DFT results

DFT-r2SCAN predicts that Co2AlSi2 (space group P-3m1) has an elastic shear modulus of 113 GPa and a Young's modulus (Y) of 285 GPa.